{"compound": "KPd2O3", "space_group": "R-3m", "method": "HSE06 with spin-orbit coupling where it matters, at 300 K", "density-of-states mass of the holes in HSE06 [mₑ]": 2.88}
{"compound": "Ba2InNbO6", "space_group": "Fm-3m", "system": "carriers: holes", "method": "HSE06 with spin-orbit coupling where it matters, at 300 K", "density-of-states mass of the holes in HSE06 [mₑ]": 5.81}
{"compound": "KScS₂", "space_group": "R-3m, #166", "method": "HSE06 with spin-orbit coupling where it matters, at 300 K", "density-of-states mass of the holes in HSE06 [mₑ]": 0.92}